Calculated properties

With r²SCAN ΔSCF on r²SCAN+rVV10 geometries, we obtain for a W atom (in Cl4W; bonded to 4 Cl, and to 5 Ti of the surface) of the adsorbed product of the step WCl5 → WCl4* + Cl* on bare Ti(0001) (coverage 0.84 per nm²) (remark: its lab check passed, but had no case like this; its calibration, in a metal, may not carry over; the product may have lower forms; less sure for a transition metal in a compound) an E_B(W 4f7/2) (E_F = 0, calibrated to one experimental line) of 31.19 eV.